When the neutral Ti vacancy (next to 3 C and 3 N) in rhombohedral Ti₃Cr₂C₂N₃ (R3̄m) (pure-element reservoirs, 40-atom supercell) is calculated with r2SCAN, the energy of formation is 6.14 eV. When the neutral Sn vacancy (10-fold site) in rhombohedral BaSn₄Sb₂ (R3̄m) (pure-element reservoirs, 28-atom supercell) is calculated with MS0 (remark: doubtful: it includes the strain energy of another functional's geometry), the energy of formation is -0.03 eV.